Simulation summary

Task: estimate the Meep, on r2SCAN with the gap of G0W0 from r2SCAN result for Al4Ti3SnTa2Nb2O24 (Pm) (gap: G0W0, wavelength: 193, period: 100, width: 30, height: 150).
Answer: polarization extinction ratio (PER) of the wire grid at 193 nm 38.7 dB and optical transmission through the wire-grid polarizer (WGP) at 193 nm 26 %

Task: estimate the HSE result for KLiBa2Ir2O9 (P6_3/mmc).
Answer: enthalpy of formation -1.56 eV atom⁻¹

Q: What does G0W0 from r2SCAN (with r2SCAN's spin-orbit coupling added) give for BiF3 (R-3c)?
A: The computed minimum direct band gap (G0W0+SOC) is 3.83 eV and the computed E_g,dir − E_g (G0W0+SOC) is 0.00 eV.

Q: What does r²SCAN give for ScGeSe3 (R-3)?
A: The density is 4.53 g/cm³, the energy above the lowest-energy combination of other phases is 12 meV atom⁻¹ and the cohesion energy is 4.21 eV atom⁻¹.